DFT results

[DFT-r2SCAN] InGaZnO₄ (amorphous, low density, 4.75 g/cm³), O atom (bonded to 1 In, 1 Ga and 1 Zn; 3.48 Å from the defect) at interstitial H (charge -1; as a hydroxyl; nearest metals Zn at 2.5 Å, Zn at 2.5 Å, Zn at 3.2 Å, Ga at 3.6 Å and In at 3.6 Å) (remark: such values missed their lab check; a learned potential made the glass; metals trap two of the electrons, and in HSE06 such forms are almost never as stable as charge +1): quadrupole coupling C_Q of ¹⁷O = 4.69 MHz, field-gradient asymmetry η = 0.81